Simulation summary

Compound	Case	Theory	Remark	Result
the C40 TaSi2(0001) / 7 atomic planes of N-terminated rock-salt TiN(111) / C40 TaSi2(0001) junction	listed from the bottom up, matched at 3:7:3 surface cells, strained by up to 3%, each crystal's close-packed rows turned from the last one's by 17° then 17°	PBEsol	the same calculation in r2SCAN missed its lab check; an idealized interface	work of adhesion at the bottom TaSi2/TiN interface 3.41 J/m²
amorphous phase of In-Ga-Zn-O with 2:1:1 cation stoichiometry	O atom (neighbours Ga at 1.91 Å (which has 5 O), Ga at 2.02 Å (4 O), In at 2.12 Å (6 O), In at 2.43 Å (7 O); 2.51 Å from the defect) at an O vacancy with one H 2.1 Å away (charge -1; as H on metal; the missing O was bonded to 2 Ga and 1 Zn; the metals nearest to the vacant site are Ga at 1.6 Å, Zn at 1.9 Å, Ga at 1.9 Å, Ga at 2.7 Å and Zn at 3.4 Å)	r2SCAN ΔSCF	not checked against measurements; a learned potential made the glass; it may ionize in a larger cell; metals trap two of the electrons, and in HSE06 such forms are almost never as stable as charge +1; without the cell's charged background, about 0.2 eV higher per unit of positive charge	ΔEB(O 1s) with respect to the pristine-film O average 0.08 eV
gas-phase formation of InH2F and BH2F from InHF2 and BH3 via ligand exchange	-	PBE0-D3(BJ)//ωB97X-D3(BJ)	not checked against measurements	enthalpy of reaction at 298 K -98.3 kJ mol⁻¹
α-aluminum oxide	P_Al defect, neutral	HSE06 (partly with r2SCAN force constants) + T-matrix	not checked against measurements	lowest resonance frequency of phonon scattering from scattering phase shifts, sharp and broad resonances alike 6.2 THz